Calculated properties

- MoSc2O6 (P4_2/mnm), hole carriers: HSE06 + SOC thermoelectric power (TEP) at 600 K with doping of 1e+18 per cubic centimetre 673 μV K⁻¹, thermoelectric power (TEP) at 600 K with doping of 1e+19 per cubic centimetre 475 μV K⁻¹, thermoelectric power (TEP) at 600 K with doping of 1e+20 per cubic centimetre 280 μV K⁻¹, thermoelectric power (TEP) at 600 K with doping of 1e+21 per cubic centimetre 107 μV K⁻¹
- VTiAgO5 (C2/c), conduction-band electrons: HSE06 + SOC thermoelectric power (TEP) at 600 K with doping of 1e+18 per cubic centimetre -637 μV K⁻¹, thermoelectric power (TEP) at 600 K with doping of 1e+19 per cubic centimetre -440 μV K⁻¹, thermoelectric power (TEP) at 600 K with doping of 1e+20 per cubic centimetre -251 μV K⁻¹, thermoelectric power (TEP) at 600 K with doping of 1e+21 per cubic centimetre -98 μV K⁻¹